Computed values

When MnInVF₆ [C2] is calculated with r²SCAN+U, the magnetization M is 0.78 μB per atom.
When Co₂Ni₃Rh₂ [C2/m] is calculated with DFT-r2SCAN, the magnetization M is 1.14 μB per atom.
We ran r²SCAN+rVV10 on Sr₁₂P₅N₂ [C2/m] and found that its magnetization M is 0.15 μB per atom.
When Li₃MoCl₆ [P3̄1c] is calculated with r²SCAN+U, the magnetization M is 0.30 μB per atom.
We ran r²SCAN+rVV10 on Cs₂MnPo₂ [Ibam] and found that its magnetization M is 0.00 μB per atom.
We ran r²SCAN+U on Tl2NpI2Br4 [C2/m] and found that its magnetization M is 0.33 μB per atom.
We ran DFT-r2SCAN on iron diantimonide (FeSb₂) [Pnnm] and found that its magnetization M is 0.14 μB per atom.
When Sr₈Mg₃FeMo₄O₂₄ [C2/m] is calculated with r²SCAN+U, the magnetization M is 0.00 μB per atom.
We ran DFT-r2SCAN on HfFe₄Sb [F4̄3m] and found that its magnetization M is 1.51 μB per atom.
We ran r²SCAN+U on Pb₂NiTeO₆ [Fm3̄m] and found that its magnetization M is 0.00 μB per atom.
We ran r²SCAN+rVV10 on CaUAs₂ [R3̄m] and found that its magnetization M is 0.00 μB per atom.
We ran r²SCAN+rVV10 on GdPdBi [F-43m] and found that its magnetization M is 0.00 μB per atom.
We ran r²SCAN+U+rVV10 on Tl2MoBr6 [I4/m] and found that its magnetization M is 0.00 μB per atom.
We ran r²SCAN+rVV10 on Tl₅PuSe₄ [C2/m] and found that its magnetization M is 0.00 μB per atom.
We ran DFT-r2SCAN on AmP7 [P21/c] and found that its magnetization M is 0.00 μB per atom.
When Cr(Se₂O₅)(HSeO₃) [P2₁/c] is calculated with r²SCAN+U, the magnetization M is 0.00 μB per atom.
We ran r²SCAN+rVV10 on Cs₃As₂ [C2/c] and found that its magnetization M is 0.20 μB per atom.
We ran DFT-r2SCAN on Li₃CuU₂Se₆ [P1̄] and found that its magnetization M is 0.33 μB per atom.
We ran DFT-r2SCAN on MoNi4Cu2 [Cmmm] and found that its magnetization M is 0.04 μB per atom.
When Fr2NbTe3O12 [R-3m] is calculated with DFT-r2SCAN, the magnetization M is 0.00 μB per atom.
We ran r²SCAN+U on Sr₂UVO₆ [P2₁/c] and found that its magnetization M is 0.00 μB per atom.
When NiRhCu [P3m1] is calculated with DFT-r2SCAN, the magnetization M is 0.43 μB per atom.
When Hf₆FeAs₂ [P6̄2m] is calculated with DFT-r2SCAN, the magnetization M is 0.00 μB per atom.
We ran DFT-r2SCAN on YMn₆Ge₆ [Immm] and found that its magnetization M is 0.00 μB per atom.
We ran r²SCAN+U on CsRa₂Ni₂F₉ [R3m] and found that its magnetization M is 0.00 μB per atom.
When V₂CrRh [P4/mmm] is calculated with DFT-r2SCAN, the magnetization M is 0.26 μB per atom.
We ran r²SCAN+U on Ba₂GaUO₆ [Fm3̄m] and found that its magnetization M is 0.00 μB per atom.
When Y₇C₂Bi₃ [Cmmm] is calculated with r²SCAN+rVV10, the magnetization M is 0.00 μB per atom.
When Ra₃Cr₂H₁₂ [P3̄m1] is calculated with DFT-r2SCAN, the magnetization M is 0.00 μB per atom.
We ran r²SCAN+U on Li₂FeF₄ [P2₁/c] and found that its magnetization M is 0.00 μB per atom.
We ran r²SCAN+U on CoFeRhO₄ [P4₁22] and found that its magnetization M is 0.29 μB per atom.
When Rb₂MoBrCl₆ [P1] is calculated with r²SCAN+U+rVV10, the magnetization M is 0.10 μB per atom.